First-principles data

Within harmonic transition-state theory on RPBE//rev-vdW-DF2, the reaction SiBrI3* → SiI3* + Br* on Si-terminated C49-TiSi2(021) (axes a < c < b) (remark: a lower path, on which other bonds change too, may exist; further bonds break past the saddle) is found to have a reactive sticking coefficient at 300 °C (log10) of -12.9.
Within harmonic transition-state theory on r2SCAN+rVV10//rev-vdW-DF2, the surface reaction CH3CH2I_ads → CH2CH2I_ads + H_ads on Rh(111) with 3.0 × 10¹⁴ cm⁻² of preadsorbed CH2CHCH2 (1.01 nm² cell) (remark: the same calculation in rev-vdW-DF2 missed its lab check on clean surfaces' barriers; any barrier to entering the layer is left out; the slab's lower magnetic state isn't used) is found to have a log10 of the reactive sticking coefficient at 300 °C, neglecting site blocking by the layer of -1.4.
Within harmonic transition-state theory on r2SCAN+rVV10//rev-vdW-DF2, the reaction MoO2Br2* → MoOBr2* + O* on Si-terminated tetragonal MoSi2(112) precovered with 19.4 Mo per nm² (1.24 nm² cell) (remark: the same calculation in rev-vdW-DF2 missed its lab check on clean surfaces' barriers; the barrier may be far too high, as the path may not begin at the reactant's lowest pose; may be too fast, as any rise to the separated fragments isn't counted) is found to have a reactive sticking coefficient at 300 °C (log10) of 0.0.
Within harmonic transition-state theory on r2SCAN+rVV10//rev-vdW-DF2, the reaction SiH3N(CH3)2* → SiH2N(CH3)2* + H* on Si-terminated IrSi(011) (axes b < a < c) precovered with 2.5 CH2CHCH2 per nm² (1.57 nm² cell) (remark: the same calculation in rev-vdW-DF2 missed its lab check on clean surfaces' barriers; the layer rearranges into a higher form than its reference, and a lower one may exist; any barrier to entering the layer is left out; may be too fast, as any rise to the separated fragments isn't counted) is found to have a log10 of the reactive sticking coefficient at 300 °C, neglecting site blocking by the layer of -3.6.
the reaction SiHCl3* → SiCl3* + H* on Co/Si-terminated CoSi(100) precovered with 1.9 (Cp) per nm² (1.56 nm² cell) was studied in harmonic transition-state theory on RPBE//rev-vdW-DF2 (remark: any barrier to entering the layer is left out; may be too fast, as any rise to the separated fragments isn't counted), where its log10 of the reactive sticking coefficient at 300 °C, neglecting site blocking by the layer equals -12.7.
Within harmonic transition-state theory on r2SCAN+rVV10//rev-vdW-DF2, the reaction Ir(acac)(CO)2* → Ir(CO)2* + acac* on Ir(111) precovered with 11.2 Al per nm² (1.61 nm² cell, acac: acetylacetonate) (remark: the same calculation in rev-vdW-DF2 missed its lab check on clean surfaces' barriers; the surface itself rearranges; the layer rearranges into a higher form than its reference, and a lower one may exist; the search may have missed a lower arrangement of the layer; no saddle was found on the path; may be too fast, as any rise to the separated fragments isn't counted) is found to have a reactive sticking coefficient at 300 °C (log10) of 0.0.
Al(CH3)2F(a) → Al(CH3)2(a) + F(a) on the Pt(111) facet was studied in harmonic transition-state theory on optB88-vdW//rev-vdW-DF2 (remark: the same calculation in rev-vdW-DF2 missed its lab check on barriers; the barrier may be far too high, as the path may not begin at the reactant's lowest pose; a reactant or product has no intact minimum), where its reactive sticking coefficient at 300 °C (log10) equals -0.3.
the reaction MoCp2Cl2* → MoCp2Cl* + Cl* on Mo(110) precovered with 3.4 C2H5 per nm² (1.75 nm² cell) was studied in harmonic transition-state theory on RPBE//rev-vdW-DF2 (remark: any barrier to entering the layer is left out; may be too fast, as any rise to the separated fragments isn't counted), where its log10 of the reactive sticking coefficient at 300 °C, neglecting site blocking by the layer equals -8.9.
Within harmonic transition-state theory on optB88-vdW//rev-vdW-DF2, the reaction Ru(dmbd)(CO)3* → Ru(dmbd)(CO)2* + CO* on Ru(10-15) precovered with 11.8 H per nm² (1.69 nm² cell, dmbd: 2,3-dimethylbutadiene) (remark: the same calculation in rev-vdW-DF2 missed its lab check on clean surfaces' barriers; may be too fast, as any rise to the separated fragments isn't counted) is found to have a log10 of the reactive sticking coefficient at 300 °C, neglecting site blocking by the layer of 0.0.
the reaction TiCl4* → TiCl3* + Cl* on Al-terminated γ-TiAl(110) precovered with 3.7 CH3CH(CH2)CH3 per nm² (1.37 nm² cell) was studied in harmonic transition-state theory on rev-vdW-DF2 (remark: this method missed its lab check on clean surfaces' barriers; the barrier may be too high, as the path starts above the reactants' lowest state; the surface itself rearranges; the layer rearranges into a higher form than its reference, and a lower one may exist; may include a further rebuilding of the surface; any barrier to entering the layer is left out; may be too fast, as any rise to the separated fragments isn't counted), where its log10 of the reactive sticking coefficient at 300 °C, neglecting site blocking by the layer equals -2.3.
Within harmonic transition-state theory on rev-vdW-DF2, the reaction SiH3Cl* → SiH2Cl* + H* on Si-terminated PtSi(011) (axes b < a < c) precovered with 4.4 PF3 per nm² (1.58 nm² cell) (remark: this method missed its lab check on clean surfaces' barriers; the layer has a lower arrangement that the search missed; counts from the reactant's rearranged layer; the search may have missed a lower arrangement of the layer; any barrier to entering the layer is left out) is found to have a log10 of the reactive sticking coefficient at 300 °C, neglecting site blocking by the layer of -2.3.
Within harmonic transition-state theory on optB88-vdW//rev-vdW-DF2, the reaction Cu(dmap)2(a) → Cu(CH3N(CH3)CH2CH(CH2)O)(dmap)(a) + H(a) on Al-terminated θ-CuAl2(001) predosed with 2.7 C2H5 per nm² (1.83 nm² cell, dmap: 1-dimethylamino-2-propoxide) (remark: the same calculation in rev-vdW-DF2 missed its lab check on clean surfaces' barriers; the surface itself rearranges; may be too fast, as any rise to the separated fragments isn't counted) is found to have a log10 of the reactive sticking coefficient at 300 °C, neglecting site blocking by the layer of 0.0.
the reaction Ru(tmm)(CO)3* → Ru(tmm)(CO)2* + CO* on Al-terminated RuAl(100) precovered with 3.1 CH3CH(CH2)CH3 per nm² (1.61 nm² cell, tmm: trimethylenemethane) was studied in harmonic transition-state theory on RPBE//rev-vdW-DF2 (remark: any barrier to entering the layer is left out; may be too fast, as any rise to the separated fragments isn't counted), where its log10 of the reactive sticking coefficient at 300 °C, neglecting site blocking by the layer equals -28.0.
Within harmonic transition-state theory on r2SCAN+rVV10//rev-vdW-DF2, H transfer to the surface (Si3H8* → SiH3SiHSiH3* + H*) on the Si-terminated TaSi2(10-12) slab with a preadsorbed F layer of 15.7 atoms nm⁻² (1.53 nm² cell) (remark: the same calculation in rev-vdW-DF2 missed its lab check on clean surfaces' barriers; the layer has a lower arrangement that the search missed; the surface itself rearranges; counts from the reactant's rearranged layer; the top may be too high, as its layer is in a higher form than the reactant's; the search may have missed a lower arrangement of the layer; may include a further rebuilding of the surface) is found to have a log10 of the reactive sticking coefficient at 300 °C, neglecting site blocking by the layer of -11.1.
the reaction AlH3(N(CH3)3)* → AlH3* + N(CH3)3* on Al/Ni-terminated NiAl(110) precovered with 2.4 dmap per nm² (1.64 nm² cell, dmap: 1-dimethylamino-2-propoxide) was studied in harmonic transition-state theory on optB88-vdW//rev-vdW-DF2 (remark: the same calculation in rev-vdW-DF2 missed its lab check on clean surfaces' barriers; the layer has a lower arrangement that the search missed; the barrier may be far too high, as the path may not begin at the reactant's lowest pose; any barrier to entering the layer is left out; may be too fast, as any rise to the separated fragments isn't counted), where its log10 of the reactive sticking coefficient at 300 °C, neglecting site blocking by the layer equals -0.1.
Within harmonic transition-state theory on r2SCAN+rVV10//rev-vdW-DF2, the reaction Ni(CH2CHCH2)(Cp)* → Ni(CH2CHCH)(Cp)* + H* on Ni/Si-terminated NiSi(111) precovered with 2.6 H per nm² (1.16 nm² cell) (remark: the same calculation in rev-vdW-DF2 missed its lab check on clean surfaces' barriers; the surface itself rearranges; the layer rearranges into a higher form than its reference, and a lower one may exist; may be too fast, as any rise to the separated fragments isn't counted) is found to have a log10 of the reactive sticking coefficient at 300 °C, neglecting site blocking by the layer of -2.2.
Within harmonic transition-state theory on RPBE//rev-vdW-DF2, the reaction Co(iPr-amd)2* → Co(CH3CH(CH3)NC(CH2)NCH(CH3)CH3)(iPr-amd)* + H* on Si-terminated CoSi2(111) precovered with 6.1 H per nm² (1.49 nm² cell, iPr-amd: N,N'-diisopropylacetamidinate) (remark: any barrier to entering the layer is left out; may be too fast, as any rise to the separated fragments isn't counted; may be bound too weakly, as this method favours another spin) is found to have a log10 of the reactive sticking coefficient at 300 °C, neglecting site blocking by the layer of -32.4.
the reaction WOF4* → WOF3* + F* on Si-terminated tetragonal WSi2(112) precovered with 14.5 Si per nm² (1.24 nm² cell) was studied in harmonic transition-state theory on rev-vdW-DF2 (remark: this method missed its lab check on clean surfaces' barriers; the search may have missed a lower arrangement of the layer; may be too fast, as any rise to the separated fragments isn't counted), where its reactive sticking coefficient at 300 °C (log10) equals -1.2.